Calculated properties

[DFT (PBEsol)] ordered Cd0.25Zn0.75O (Cm) (remark: doubtful: the gap is so narrow that the bands may be inverted): directionally averaged hole effective mass (harmonic mean) = 0.206 m0
[DFT (PBE)] PtPd2NiGe4 (Pm), As substituting for Ge (next to 2 Ni, 3 Pd and 1 Pt), 6.25% As: a = 5.704 Å, cell parameter along the b axis = 3.633 Å, lattice parameter c = 6.190 Å, average of the 6 shortest interatomic distances from the doping site = 2.565 Å, ΔV_atom/V_atom = 0.418 %
[HSE06@PBE] Cs3BrI2 (P4/mmm), (110) surface, 6.3 Å film: calculated lowest direct bandgap = 4.589 eV
[DFT (PBE)] Li2La2In11Ga (Fmm2) (remark: doubtful: it includes the strain energy of another functional's geometry): E_mix (ref. LiLaIn6 and LiLaGa6, both P4/mmm) = 7.198 meV per atom
[r2SCAN meta-GGA] wurtzite CdS(10-10) slab, 10.9 Å thick: electron affinity (EA) = 4.38 eV; vs measured: CdS (P63mc): electron affinity 4.5 eV
[MACE-MPA-0 (machine-learned potential)] GaAlNP (P3m1), neutral Al vacancy (next to 3 N), 36-atom cell, from the pure elements: defect formation energy = 3.73 eV
[PET-MAD-S 1.6 (machine-learned potential)] WGeSi (P4/nmm): cell volume per atom = 14.2 Å³/atom
[HSE06@PBE] MgZn2Te3(11-20) slab (P3m1), 6.5 Å thick: calculated VBM–CBM gap = 2.45 eV
[WC] Pd(111) slab, 13.4 Å thick (remark: doubtful: it includes the strain energy of another functional's geometry): surface energy = 1.64 J/m²; vs measured: Pd (fcc, Fm-3m): mean surface energy 2.1 J/m²
[LAK] RuCuAl2 (Cmmm), neutral Al on the Ru site (Al_Ru) (next to 8 Al, 3 Cu and 3 Ru), 32-atom simulation cell, with respect to the elemental phases (remark: doubtful: it includes the strain energy of another functional's geometry): defect formation energy = 2.18 eV
[MACE-MPA-0 (machine-learned potential)] YScAl2N4 (R-3m), neutral vacancy on the Al sublattice (V_Al), 32-atom simulation cell, with respect to the elemental phases: defect formation energy = 6.03 eV
[DFT (PBEsol)] Ca3Ag3As2P (P-62m): bulk elastic modulus = 72 GPa
[DFT (PBEsol)] ordered Zr0.5Ti0.5O2(010) slab (Pc), 5.0 Å thick: average nearest-neighbor distance = 1.902 Å, slab thickness between the outermost nuclei = 4.162 Å, shortest interatomic distance d_min = 1.821 Å
[WC] ordered ZnS0.5Se0.5 (R3m), neutral S on the Se site (S_Se), 28-atom simulation cell, with respect to the elemental phases (remark: doubtful: it includes the strain energy of another functional's geometry): defect formation energy = -0.34 eV
[DFT-LDA] Al1 B4 Ga1 N6 (Pm), zinc-for-boron substitution (site 1 of 4), 1 in every 8 substituted (remark: doubtful): total magnetic moment per cell = 0.414 Bohr magnetons, largest local magnetic moment (spin contribution) = 0.112 Bohr magnetons
[SCAN] Ge3Si (Imm2), neutral Ge vacancy (next to 2 Ge and 2 Si), 32-atom cell: calculated energy gap between occupied and unoccupied states = 0.000 eV